Within RPBE//r2SCAN+rVV10, the etch step (*O)3SiCl + HF(g) + HF(g) → (*O)2SiClF + *OH + HF(g) (HF breaking the Si-O back bond, with a second HF as the proton's relay) on chlorine-covered α-cristobalite SiO₂(101) at 4.9 Cl atoms/nm² (1.63 nm² surface cell) (remark: not checked against measurements; a better way to the gas may need less) is found to have an energy required to desorb the volatile reaction product of -0.09 eV.
Li-Ta co-doped wurtzite GaN with 16.7% Li and 16.7% Ta on the cation sites (fully relaxed, single Ga₃₂Li₈Ta₈N₄₈ SQS) was studied in DFT-LDA (remark: not checked against measurements), where its a-axis length equals 3.231 Å and its c equals 5.068 Å.